GaAlNP (P222$_{1}$, orthorhombic) / DFT-PBE / E$_{f}$ -0.46 eV atom⁻¹